First-principles data

Calculations on Mn2Fe3F15 in C2 (element: Mn) with r2SCAN+U+V (U and V by linear response) yield an E_g (r2SCAN+U+V) of 3.21 eV.
Calculations on Cl4CrV in C2/c (element: Cr) with r2SCAN+U+V (U and V by linear response) yield an E_g (r2SCAN+U+V) of 4.28 eV.
Calculations on ordered W0.5Mo0.5F3 in P4/mmm (element: Mo) with r2SCAN+U+V (U and V by linear response) yield an E_g (r2SCAN+U+V) of 4.05 eV.
Calculations on CrF4 (chromium tetrafluoride) in I4_1md (element: Cr) with r2SCAN+U+V (U and V by linear response) yield an E_g (r2SCAN+U+V) of 3.09 eV.
With r2SCAN+U+V (U and V by linear response), we obtain for CoF6K2Pd in P4/mmm (element: Pd) an E_g (r2SCAN+U+V) of 4.98 eV.
Calculations on Rb2TlFeF6 in Fm-3m (element: Fe) with r2SCAN+U+V (U and V by linear response) yield an E_g (r2SCAN+U+V) of 3.89 eV.
Calculations on F6Fe2Ni in C2/m (element: Fe) with r2SCAN+U+V (U and V by linear response) yield an E_g (r2SCAN+U+V) of 3.94 eV.
With r2SCAN+U+V (U and V by linear response), we obtain for CuF4Mn in I4/mcm (element: Cu) an E_g (r2SCAN+U+V) of 4.55 eV.
Calculations on Cu2MnTe2 in C2/m (element: Mn) with r2SCAN+U+V (U and V by linear response) yield an E_g (r2SCAN+U+V) of 0.48 eV.
With r2SCAN+U+V (U and V by linear response), we obtain for F6LiV2 in R3 (element: V) an E_g (r2SCAN+U+V) of 3.33 eV.
With r2SCAN+U+V (U and V by linear response), we obtain for FeF3 (iron trifluoride) in P6/mmm (element: Fe) an E_g (r2SCAN+U+V) of 5.25 eV.